Computed values

CdGa<sub>3</sub>Rh<sub>2</sub> (space group Fmmm) by PET-MAD-S 1.6 (machine-learned potential) (remark: without LO-TO splitting) -> ω<sub>max</sub>(Γ) 291 1/cm
RuAlCl6 (space group R-3m), +1% uniaxial strain along [0001] by sX-LDA (remark: not the ground state) -> max. atomic spin moment m<sub>s</sub> 0.983 μB
AlLa<sub>2</sub>Ni<sub>2</sub>Si (space group P4mm) by r2SCAN -> ΔE<sub>f</sub> -0.6 eV atom⁻¹
Al<sub>2</sub>HfMgO<sub>6</sub> (space group R3) by HSE06 -> average electron effective mass 0.65 m0
In<sub>2</sub>S<sub>2</sub>Se (space group Cc) by PET-OMat-S (machine-learned potential) -> bulk modulus B 18 GPa
Br<sub>4</sub>Cs<sub>2</sub>I<sub>2</sub>Th (space group C2/m) by r2SCAN+D4 -> ΔE<sub>f</sub> -2.1 eV atom⁻¹
CaO<sub>2</sub>Zn (space group P-4m2) by PET-MAD-S 1.6 (machine-learned potential) (remark: doubtful: the cell is unstable against strain in DFT) -> stiffness matrix element C11 170.9 GPa, stiffness matrix element C12 185.2 GPa, stiffness matrix element C13 76.67 GPa, stiffness matrix element C33 65.20 GPa, stiffness matrix element C44 20.82 GPa
CGe<sub>3</sub>Si<sub>4</sub> (space group Amm2), external pressure of 3 GPa by v2-sregTM -> calculated band gap E<sub>g</sub> 0.0 eV